Calculated properties

1. tetragonal K₂BaSnTe₄ in I4̄2m, no. 121, (110) slab: r2SCAN+rVV10 (remark: about 1.6 eV more on a face of like energy) EA (semi-local DFT) 2.64 eV, ionisation potential from a semi-local functional 3.77 eV
2. rhombohedral Al4C3 in R-3m, (0001) surface: r2SCAN+rVV10 EA (semi-local DFT) 2.49 eV, ionisation potential from a semi-local functional 4.15 eV
3. rhombohedral Cd₄TeS₃ in R3m, no. 160, (112̄0) slab: r2SCAN+rVV10 EA (semi-local DFT) 4.78 eV, ionisation potential from a semi-local functional 5.02 eV
4. ZnMnSi2O6 in C2/c, (110) surface: r2SCAN+rVV10 (remark: about 0.6 eV less on a face of like energy) EA (semi-local DFT) 3.62 eV, ionisation potential from a semi-local functional 5.83 eV
5. Na2Ca2(CO3)3 in Amm2, (010) surface: r2SCAN+rVV10 (remark: a learned potential puts a cut that couldn't be used 0.07 J/m² lower) EA (semi-local DFT) 0.22 eV, ionisation potential from a semi-local functional 5.55 eV
6. paraelectric LiNbO3 in R-3c, (11-26) surface: r2SCAN+rVV10 (remark: a learned potential puts a cut that couldn't be used 0.10 J/m² lower; the crystal distorts in a learned potential) EA (semi-local DFT) 4.47 eV, ionisation potential from a semi-local functional 7.47 eV; vs lab value: LiNbO3 (R3c): electron affinity 1.5 eV
7. monoclinic LaY₇O₁₂ in C2/c, no. 15, (011) slab: r²SCAN EA (semi-local DFT) 1.34 eV, ionisation potential from a semi-local functional 5.98 eV
8. Gd2W4O15 in P21/c, (011) surface: r2SCAN+rVV10 (remark: about 1.2 eV more on a face of like energy) EA (semi-local DFT) 3.72 eV, ionisation potential from a semi-local functional 8.12 eV
9. PbMgCdO4 in Imma, (110) surface: r2SCAN+rVV10 EA (semi-local DFT) 5.01 eV, ionisation potential from a semi-local functional 6.25 eV
10. wurtz-stannite Li₂CdGeS₄, (010) slab: r2SCAN+rVV10 EA (semi-local DFT) 3.43 eV, ionisation potential from a semi-local functional 6.26 eV
11. tetragonal AgMg₂AlS₄ in I4̄2m, no. 121, (101) slab: r2SCAN+rVV10 EA (semi-local DFT) 3.24 eV, ionisation potential from a semi-local functional 6.17 eV
12. rhombohedral MgNi₄O₈ in R3̄m, no. 166, (0001) slab: r2SCAN+U EA (semi-local DFT) 3.72 eV, ionisation potential from a semi-local functional 4.50 eV